First-principles data

- bare GaN(10-10), ordered monolayer of the amine C6H7N (R-NH2 → RNH2*, R = phenyl): BEEF-vdW on rev-vdW-DF2 geometries (remark: not checked against measurements; a small difference, which magnifies errors; at one density or more, protons moved, so the layer isn't quite the equation's product) ΔE per added molecule (2.43 → 3.04 molecules/nm², ΔE < 0 favorable) -2.7 eV, ΔE per added molecule (3.04 → 4.06 molecules/nm², ΔE < 0 favorable) -1.2 eV
- pristine Ni(111), ordered monolayer of the amine C4H11N (R-NH2 → RNH2*, R = butyl): r2SCAN+rVV10 on rev-vdW-DF2 geometries (remark: not checked against measurements; a small difference, which magnifies errors) ΔE per added molecule (3.85 → 4.81 molecules/nm², ΔE < 0 favorable) -1.0 eV, ΔE per added molecule (4.81 → 5.50 molecules/nm², ΔE < 0 favorable) -0.6 eV